DFT results

With DFT-PBEsol, we obtain for Mo diffusion along the Σ11 (113)[11̄0] symmetric tilt grain boundary in fcc Rh (remark: the same calculation in r2SCAN missed its lab check) a Q along [11̄0] (formation + migration) of 2.72 eV, a Q along [332̄] (formation + migration) of 3.72 eV, a change in diffusion activation energy from bulk to boundary (direction of lowest activation energy) of -1.51 eV and a minimum Qgb plus segregation energy, relative to lattice diffusion of -1.52 eV.